[DFT (PBEsol)] rhombohedral potassium palladium oxide (KPd₂O₃) in R3̄m, +1% equibiaxial strain in (0001): calculated direct band gap = 0.511 eV
[PBEsol+D3(BJ)] zinc-blende CdS in F-43m: calculated direct band gap = 1.263 eV; vs observed: band gap = 2.42 eV (sphalerite, 298 K)
[GW (G0W0 from PBE)] In2GaAlSbAs3 in Pmm2: calculated direct band gap = 0.740 eV
[HSE06@PBE] trigonal ordered ZrGe₀.₅Si₀.₅O₄ in P3, +1.5% axial strain in the [112̄0] direction: calculated direct band gap = 6.296 eV